Calculations on an O atom (bonded to 1 In, 1 Ga and 1 Zn; 3.58 Å from the defect) at an O vacancy (charge 0; the missing O was bonded to 2 In and 2 Ga; nearest metals Ga at 1.7 Å, In at 1.8 Å, In at 2.4 Å, Ga at 2.5 Å and In at 3.3 Å) in InGaZnO<sub>4</sub> in a low-density amorphous state at 5.53 g/cm³ with LAK on r2SCAN geometries (remark: such values missed their lab check; a learned potential made the glass) yield a ¹⁷O QCC (C_Q) of 4.69 MHz.
With DFT (r2SCAN), we obtain for hydrogen interstitial in an amorphous Al<sub>2</sub>O<sub>3</sub> capacitor stack with Pt(111) electrodes (1.1 Å from the electrode's outer plane at interface 1, 9.9×10¹³ per cm²) (remark: one site in one model; only its sign was checked against measurements) a shift of the metal/oxide barrier for electrons (positive toward higher effective work function) of -0.01 eV.
With rev-vdW-DF2, we obtain for an adlayer of CN on Si-terminated NiSi2(111) (1.15 nm² cell) an electron work function at a surface coverage of 7.8 nm⁻² of 8.91 eV and a mean Bader partial charge summed over each adsorbate, at 7.8 adsorbates per square nanometer of -0.76 e.
With LAK ΔSCF on r2SCAN geometries, we obtain for a random atom in non-crystalline In–Ga–Zn oxide with [In]:[Ga]:[Zn] = 1:1:4 (defect-free) (remark: not checked against measurements; a learned potential made the glass) a shift in Zn 2p core-electron binding energy (ΔCEBE) from the Zn average of the film without defects, minimum of 8 sites of -0.23 eV, a XPS binding-energy shift of Zn 2p from the zinc average in the defect-free film (highest value among 8 sites) of 0.47 eV and a 1σ scatter in ΔE<sub>B</sub>(Zn 2p) over 8 sites of 0.22 eV.
With ωB97M-V/SMD//B3LYP-D4 with no outer waters, we obtain for [TaF<sub>7</sub>]2− in water (capped trigonal prismatic, singlet) a lowest Ta–F Wiberg bond index of 0.56 and a maximum Ta–F bond order (Wiberg) of 0.62.
Calculations on [LaF<sub>2</sub>(H<sub>2</sub>O)<sub>6</sub>]⁺(aq) + F⁻(aq) ⇌ [LaF<sub>3</sub>(H<sub>2</sub>O)<sub>5</sub>](aq) + H<sub>2</sub>O with LC-ωPBE-D3(BJ)/SMD//B3LYP-D4 with no outer waters (remark: the same calculation in ωB97M-V/SMD missed its lab check; the method's mean absolute error on like measurements is 8.8 log units) yield a log stability constant (log₁₀ K) at 25 °C of 8.6.
With HSE06 on r2SCAN geometries, we obtain for an In atom (bonded to 4 O and 1 H; to 6 O without the defect; 1.79 Å from the defect) at an O vacancy holding two H (charge +2; as one H on metal and a hydroxyl; the missing O was bonded to 1 In and 2 Ga; nearest metals In at 1.8 Å, Ga at 1.8 Å, Ga at 2.7 Å, Ga at 2.9 Å and Ga at 3.5 Å) in amorphous InGaO_x (In/Ga = 3/1) (remark: such values missed their lab check, which had only other elements; a learned potential made the glass) a ¹¹⁵In NQCC (C_Q) of 302 MHz.
With HISS, we obtain for a silicon-on-hafnium substitution in baddeleyite-type HfO<sub>2</sub> (net spin 1 μB at charge -1 and 0 μB at charge -2) (remark: this method missed its lab check) a (2-/-) charge transition level above the VBM of 5.81 eV and a (2-/-) charge transition level below the CBM of 0.76 eV.
With r2SCAN+rVV10//rev-vdW-DF2, we obtain for the reaction CH2CH(O)CHC* + O* → CHCH(O)CHC* + OH* on Ir(111) (remark: not checked against measurements) a reaction energy for separately adsorbed reactants and products of 0.63 eV.
With DFT (LDA), we obtain for perovskite-phase BaTiO<sub>3</sub> with Zr occupying 5 of the Ti sites in 8 formula units (one quasi-random cell, stress-free, space group Pm, pseudocubic axes a ≤ b ≤ c) (remark: not checked against measurements; functionals give different space groups) a lattice parameter a of 4.069 Å, a unit cell parameter b of 4.084 Å, a c lattice parameter of 4.085 Å, a volume per f.u. of 67.88 Å³, an average M–X–M angle between connected octahedra of 172.0 ° and a max. cell-angle deviation from 90° of 0.1 °.
With DFT (r2SCAN), we obtain for interstitial tantalum in monoclinic ZrO<sub>2</sub> a Bader charge of the Ta atom in charge state +5 of 2.84 e, a Bader charge of the Ta atom in charge state +4 of 2.58 e, a Bader charge of the Ta atom in charge state +3 of 2.24 e, a Bader charge of the Ta atom in charge state +2 of 1.98 e and a Bader charge of the Ta atom in charge state +1 of 1.65 e.
Calculations on the gas-phase dissociative ionization e⁻ + ZrH2Cl2 → ZrHCl2 + H⁺ + 2 e⁻ with B2GP-PLYP-D3(BJ)//ωB97X-D3(BJ) (remark: not checked against measurements) yield a thermochemical threshold at 0 K of 16.50 eV.
With RPBE ΔSCF on r2SCAN+rVV10 geometries, we obtain for a C atom (bonded to N and 2 C; 2.8 Å above the adsorbate-free surface's top heavy atom) of intact adsorbed benzotriazole on Ru(0001), with a quarter layer of O in hcp hollows (2×2) (coverage 0.99 per nm²) (remark: not checked against measurements) a core-level C 1s binding-energy shift (relative to C bonded to N and 2 C in gaseous benzotriazole, 1.36, 1.39 and 1.41 Å from its heavy neighbours, after adding the adsorbate-free surface's work function) of -0.94 eV.
Calculations on a stack of orthorhombic HfO2(100) on amorphous Al2O3 (interface 1) with DFT (r2SCAN) (remark: one small model of the interface; the same calculation in HSE06 missed its lab check) yield a valence band offset (VBM of orthorhombic HfO2 less that of amorphous Al2O3) of -0.40 eV and a conduction band offset (CBM of amorphous Al2O3 less that of orthorhombic HfO2) of -0.11 eV.
With PBE0-D3(BJ), we obtain for the gas-phase reaction WCl3(OiPr)3 → WCl2(OiPr)3 + Cl (remark: the functionals disagree widely) a bond dissociation energy at 298 K (as an enthalpy) of 298.0 kJ mol⁻¹ and a reaction entropy change at 298 K, 1 bar of 152 J/(mol K).
With DD-PBE0 on HSE06 geometries, we obtain for Si on Al's site next to a vacancy of Al in alpha-Al2O3 (R-3c) (charge -1, spin 1/2, about C1 symmetry, nucleus: Al with 6 O at 1.83 to 1.97 Å, 1.87 Å from the atom with the most spin) (remark: the isotropic part lacks core polarization) a ²⁷Al isotropic hyperfine coupling constant of -24.3 MHz and a ²⁷Al dipolar hyperfine coupling b (A<sub>∥</sub> = a<sub>iso</sub> + 2b) of 1.31 MHz.
With r2SCAN+rVV10, we obtain for monoclinic (P21/c) ZrO2 with La on 6.25% of the cation sites and Mo on 3.12% of the cation sites (stress-free, one quasi-random Zr29La2MoO64 cell) (remark: not checked against measurements) a K<sub>VRH</sub> of 140 GPa and an isotropic aggregate shear modulus, (G<sub>V</sub> + G<sub>R</sub>)/2 of 82 GPa.
Calculations on the reaction SiCl<sub>2</sub>(a) → SiCl(a) + Cl(a) on IrSi(011), Si termination, b < a < c axis convention with optB88-vdW//rev-vdW-DF2 (remark: the same calculation in rev-vdW-DF2 missed its lab check) yield a transition-state energy relative to the adsorbed reactant of 0.38 eV and an E<sub>TS</sub> relative to the gas-phase reactant of -2.59 eV.
Calculations on wurtzite Al<sub>0.75</sub>Sc<sub>0.25</sub>N alloyed with Ca at 4.17% of the metal sites and O at 4.17% of the non-metal sites (stress-free, one quasi-random Al34Sc12Ca2N46O2 cell) with DFT-PBEsol yield a static dielectric constant perpendicular to c at fixed strain of 9.70 and a clamped static relative permittivity along the c axis of 13.35.
Calculations on the reaction SiBr* → Br* + Si* on Si/Ti-terminated C54-TiSi2(131) (axes a < b < c) with RPBE//rev-vdW-DF2 yield a transition-state energy relative to the adsorbed reactant of 0.14 eV.
With ωB97M-V/SMD//B3LYP-D4, we obtain for the reaction SiF(OH)<sub>2</sub>(CH<sub>3</sub>) + HF → CH<sub>4</sub> + SiF<sub>2</sub>(OH)<sub>2</sub> in aqueous solution (undissociated molecules at 1 mol/L in pure water, no explicit solvent) (remark: checked against only a few measurements; the continuum hydrates HF too weakly) a ΔG of reaction (25 °C) of -122.6 kJ mol⁻¹ and a reaction energy (electronic, no ZPE or thermal corrections) of -120.8 kJ mol⁻¹.
With scalar-relativistic MP2, we obtain for a pair of neutral V and I atoms in vacuum (lowest electronic state found, relative to the separate atoms) (remark: not checked against measurements) an interatomic potential energy U(r) at r = 1.5 Å of 22.06 eV, an interatomic potential energy U(r) at r = 1.6 Å of 13.84 eV, an interatomic potential energy U(r) at r = 1.8 Å of 4.120 eV and an interatomic potential energy U(r) at r = 2 Å of -0.289 eV.
Calculations on an isolated pair of neutral Si and Sn atoms (lowest electronic state found, relative to the separate atoms) with scalar-relativistic PBE0 (remark: not checked against measurements) yield an interatomic potential energy U(r) at r = 2.2 Å of -2.266 eV.
With rev-vdW-DF2, we obtain for CH3 adsorbed on Rh(111) precovered with 6.0 Cl per nm² (1.01 nm² cell) a Bader charge on the adsorbate (net) of -0.09 e, an adsorption-induced work function shift Δφ of 0.01 eV and a highest harmonic wavenumber of the adsorbate of 3038 1/cm.
Calculations on a CuInP<sub>2</sub>S<sub>6</sub> monolayer (CuInP<sub>2</sub>S<sub>6</sub>-type) (at +2% biaxial strain, relaxed from a polar start, dipole pointing up) with DFT (LDA) (remark: not checked against measurements) yield a valence band edge E<sub>v</sub> relative to the vacuum above the top surface of -6.104 eV and a CBM energy referenced to the top-surface vacuum level of -4.495 eV.
With DFT (r2SCAN), we obtain for an unsupported (110) film with a thickness of 0.7 nm, made of cubic Ta (Im-3m, cubic) (3 atomic layers, 300 K, current along [001]) (remark: not checked against measurements) a ballistic conductance per unit width G/W of 16.6 G₀/nm, a ballistic conductance per unit area of 1.83 ×10¹⁵ S/m², a ballistic conductance per area normalized to the bulk value of 1.04 and a relative conductivity σ/σ<sub>bulk</sub> (constant-τ approximation, same τ for both) of 0.998.
Calculations on H interstitial in 10:1:1 (In:Ga:Zn) amorphous In-Ga-Zn oxide (mean over O sites bonded to 2 In + 1 Ga + 1 Zn) with DFT (r2SCAN) (remark: a learned potential made the glass; not checked against measurements) yield a ΔE vs the average O site for the +1 charge state of 0.21 eV.
With ωB97M-V//ωB97X-D3(BJ), we obtain for gaseous Mg(NH2)⁺ (cation of: amidomagnesium) a spin multiplicity of the lowest electronic state of 1.
With HSE06 ΔSCF on r2SCAN+rVV10 geometries, we obtain for a C atom (bonded to H, O and 2 C) of gaseous isopropoxodimethylindium (InMe2(OiPr)) (isolated molecule) (remark: its lab check passed, but lacked some of these elements) a C 1s core ionization energy (vacuum-level reference, calibrated using one measured peak) of 291.36 eV and a C 1s binding energy shift relative to C bonded to 4 H in gas-phase CH<sub>4</sub> of 0.52 eV.
Calculations on the reaction BCl* → B* + Cl* (decomposition of an adsorbed fragment; the group's Cl moves to a surface Si atom that is two bonds from its site) bridging the two atoms of one dimer (Si and Si) on Si(001)-(2×1), bare except at the reaction site (2.36 nm² cell) with rev-vdW-DF2//r2SCAN+rVV10 (remark: not checked against measurements) yield a reaction energy (negative = exothermic) of 0.53 eV.
With DFT-PBEsol, we obtain for W3Si surface alloy on W(110), confined to the top layer (remark: the added element's arrangement is assumed) a WF of 4.79 eV.
With r2SCAN-D4//ωB97X-D3(BJ), we obtain for the gas-phase dissociation NEt3 → CH3CH2N(CH2)CH2CH3 + CH3 (parent molecule: triethylamine) (remark: not checked against measurements) a bond cleavage energy at 0 K of 3.00 eV.